DFT results

Compound  Space group  System  Method  Remark  Mean outward shift of the defect site's first shell of neighbours [Å]  Largest shift of a host atom [Å]
InGa7P2As6  Cmm2  V_As× defect (site 2 of 3), supercell of 32 atoms  r2SCAN  -  -0.185  0.980
Hf3TiNbN5  R3m  Hf_Nb× defect, supercell of 40 atoms  r2SCAN  -  -0.021  0.124
Ti2AgCuAl2  Amm2  Ag_Ti× defect (next to 3 Ag, 5 Al, 4 Cu and 4 Ti), supercell of 36 atoms  r2SCAN  -  0.017  0.046
Al3B3N5P  Cm  neutral Al-on-B antisite (next to 3 N), 36-atom cell  HSE06+D3  doubtful: the cells may differ in a second way, such as a distortion that only some of them made, so their differences needn't come from the stated change  0.329  0.777
Ga3AlAs2Sb2  P1  V_Ga× defect (site 1 of 3), supercell of 32 atoms  r2SCAN  -  -0.157  0.380
HfMoN2  P-6m2  Mo_N× defect (next to 2 Hf and 3 Mo), supercell of 32 atoms  PBEsol  -  0.235  0.568
Ga2NP  Cm  V_N× defect (site 2 of 3), supercell of 24 atoms  r2SCAN  -  -0.045  0.332
Pt2Pd4GeSi2  P1  V_Si× defect (site 2 of 2), supercell of 27 atoms  r2SCAN  -  -0.023  0.776
In4PAs2Sb  I-4  As_Sb× defect, supercell of 32 atoms  r2SCAN  -  -0.123  0.124
Cd5ZnSe3Te3  P3m1  V_Te× defect (site 1 of 3), supercell of 36 atoms  HSE06  -  -0.349  0.665
Ga7P3AsSb3  Cm  V_Ga× defect (site 1 of 7), supercell of 42 atoms  r2SCAN  -  -0.336  0.402
Hf3MoC2Si2  P3m1  Mo_Hf× defect (site 3 of 3), supercell of 32 atoms  r2SCAN  -  -0.011  0.225